Simulation summary

crystal	space group	case	method	remark	result
Pd2CdZn6	P-62m	-	HSE	doubtful: it includes the strain energy of another functional's geometry	ΔH$_{f}$ -0.3 eV/atom
orthorhombic Pt$_{2}$Ni$_{2}$CuRu$_{3}$	Fmmm, No. 69	biaxial ε$_{∥}$ = +1%, (001) plane	MS-B86bl	-	calculated bandgap 0.0 eV
tetragonal La$_{2}$PSe	P4/mmm, No. 123	using the La$_{2}$AsSe cell parameters	r²SCAN	-	ab-plane electron-phonon resistivity at room temperature 21.67 μΩ-cm; 300 K lattice-scattering resistivity along c 21.65 μΩ-cm; dimensionless electron–phonon coupling λ$_{el}$-ph 0.262; 300 K electron mean free path 9.642 nm
Ti3Mo2Si2C7	R3m	-1.5% biaxial strain in the (0001) plane	r²SCAN	-	energy difference ΔE with respect to the unstrained lattice 5.777 meV/atom; mean in-plane stress σ$_{∥}$ (positive = tensile) -5.161 GPa
rhombohedral BaGeF$_{6}$	R$\bar{3}$m, No. 166	-	HSE	-	calculated bandgap 8.5 eV
rhombohedral Sr$_{2}$BN$_{2}$Br	R$\bar{3}$m, No. 166	-	M05	-	calculated minimum vertical band gap 5.347 eV
cubic Fe$_{2}$CoPb	F$\bar{4}$3m, No. 216	-	GGA-PBEsol	without LO-TO splitting	maximum zone-center phonon frequency (no LO-TO splitting) 220 cm⁻¹
Ca2CdIBr5	Cm	+1.2% uniaxial strain along [010]	r2SCAN+D3(BJ)	-	largest Cd–ligand distance in the first coordination shell 2.959 Å; strain averaged over the two transverse directions -0.335 %
rhombohedral NaScAg$_{2}$Cl$_{6}$	R3, No. 146	-	HSE06+BSE	-	electron–hole binding energy of the lowest direct excitonic state 1.132 eV; E$_{opt}$ (first bright exciton) 3.282 eV; RI at 589 nm (incl. excitons) 1.940
orthorhombic Nb$_{5}$Ge	Cmmm, No. 65	-	PET-OMat-S (machine-learned potential)	-	VRH shear modulus G 52.23 GPa; E$_{VRH}$ 141.9 GPa; Poisson's ratio (Hill) 0.359; longitudinal acoustic velocity (polycrystalline average) 5.324 km s⁻¹; transverse elastic wave velocity in the polycrystal 2.499 km s⁻¹; Debye characteristic temperature from elastic data 320.9 K
tetragonal K$_{2}$TlVSe$_{4}$	I$\bar{4}$2m, No. 121	uniaxial strain ∥ [001]: +2%, transverse dimensions constant	GGA-PBEsol	-	calculated minimum vertical band gap 1.155 eV
trigonal Ti$_{3}$C$_{2}$N	P$\bar{3}$m1, No. 164	using the Zr$_{3}$C$_{2}$N cell parameters	HSEsol+SOC	-	calculated bandgap 0.0 eV